First-principles data

RbMgH3 in Pm-3m by HSE06's gap, shifted by Allen-Heine-Cardona theory (r2SCAN) and a learned potential's expansion (of a structure that only it relaxed) -> renormalised energy gap at 300 K based on r2SCAN phonons 2.59 eV